Calculated properties

HZO (Pc, #7), O$_{i}$ defect, polar orthorhombic phase, Hf and Zr in alternate (001) planes, charge +1, spin 1/2, about C1 symmetry by r2SCAN on HSE06 geometries (remark: this charge is never the stable one) -> integrated spin density summed over all Hf sites -0.01 electrons, integrated spin density summed over all O sites 1.01 electrons, integrated spin density summed over all Zr sites -0.01 electrons
β-Si$_3$N$_4$(0001) surface with OH and NH densities of 6.0 and 6.0 nm⁻², respectively, HfCl4 adsorbed on a full inhibitor layer of bis(dimethylamino)dimethylsilane (bound by SiMe2(NMe2)2 + H* → SiC4H12N* + C2H7N; 2.0 per nm²), less one molecule per cell,, 1.50 nm² cell by r2SCAN+rVV10 (remark: the slab has a lower form) -> minimum interatomic distance between Cl of the adsorbed molecule and H of the substrate surface 2.35 Å, minimum interatomic distance between Hf of the adsorbed molecule and O of the substrate surface 1.98 Å, precursor Hf height above the top non-hydrogen atom of the undisturbed layer -0.9 Å, net molecular charge in the adsorbed state (Bader partitioning) -0.16 e
H in place of one Si atom 6.1 Å below the Si-terminated CoSi2(111) surface, H sits at the side of the vacancy, whose formation is included by rev-vdW-DF2 (remark: this method missed its lab check on pure metals; the thin clean slab is slightly more stable with its upper planes slid) -> substitution energy (H taken from gaseous ½ H2, Si returned to solid Si) 2.14 eV
wurtzite AlN (P63mc), Ge on N's site, net spin 2 μB at charge +3 and 3 μB at charge +2 by HISS (remark: one charge is never the lowest (negative U); a lower electronic state was found; one vibration describes it poorly; such values missed their lab check) -> Huang-Rhys parameter for charge state +3, from the relaxed geometry of charge state +2 27, accepting-mode phonon energy ħΩ for charge state +3, along the +3/+2 configuration coordinate 40 meV, Huang-Rhys parameter for charge state +2, from the relaxed geometry of charge state +3 54, accepting-mode phonon energy ħΩ for charge state +2, along the +3/+2 configuration coordinate 51 meV, full width at half maximum of the emission band at 0 K for electron capture at charge +3 0.51 eV
clean Ru(0001), reaction HfCp(NMe2)3 → Hf(C5H5)(NMe2)2* + NMe2* (HfCp(NMe2)3 = (cyclopentadienyl)tris(dimethylamido)hafnium) at a full inhibitor layer of methanesulfonic acid (bound by MeSO3H → CH3SO3* + ½ H2; 5.7 per nm²), 1.57 nm² cell by rev-vdW-DF2//r2SCAN+rVV10 (remark: not checked against measurements; a structure isn't fully relaxed; an inhibitor lifts off the surface, over an unknown barrier; from a constrained structure, not a true saddle; includes a rearrangement of the surface; its electronic state is in doubt; the inhibitors move aside, over an unknown barrier) -> ΔE‡ relative to the separated reactants 3.74 eV, activation barrier from the adsorbed state 4.38 eV, ΔE$_{TS}$ = E$_{TS}$(with inhibitor) − E$_{TS}$(without inhibitor), best site on each surface 5.52 eV
Si$_2$H$_6$ adsorbed on the clean NiSi(010) surface, indexed in the Pnma setting with b shortest, coverage 0.89 per nm², intact by r2SCAN+rVV10 (remark: the thin slab distorts; the surface is metastable, as it has a lower form; at best metastable, as a reacted form is lower in r2SCAN+rVV10) -> closest bonding distance of adsorbate Si to surface Ni 2.28 Å, closest bonding distance of adsorbate H to surface Ni 1.60 Å, largest change in Si-Si bond length on adsorption 0.370 Å, largest change in Si–H bond distance upon adsorption 0.174 Å
the reaction AlH(CH3)2Cl* → Al(CH3)2Cl* + H* on Al-terminated γ-TiAl(110) by harmonic transition-state theory on r2SCAN+rVV10//rev-vdW-DF2 (remark: the same calculation in rev-vdW-DF2 missed its lab check on barriers; the saddle has no imaginary mode on a rigid slab; the slab's lower magnetic state isn't used) -> log10 of the reverse reaction rate per site in s⁻¹ at unit coverages and 300 °C 7.8
copper (Fm$\bar{3}$m, #225), V$_{Cu}$ defect, in a larger cell of 256 sites by RPBE (remark: the same calculation in r2SCAN missed its lab check on diffusion in compounds, but not in pure metals) -> defect formation energy 1.01 eV